{"formula": "CsRbLi2Br2Cl2", "sg": "Amm2", "xc": "MS1", "remark": "doubtful: the cell and its end members may not have kept one structure", "formation energy referenced to the Amm2 phases of CsRbLi₂Br₄ and CsRbLi₂Cl₄ [meV/atom]": 19.72}